crystal; symmetry; functional; volume [Å³/atom]
TiIrCoPt; F-43m; MACE-MPA-0 (machine-learned potential); 14.3
CoPt2Zn; P4mm; GGA-PBEsol; 13.4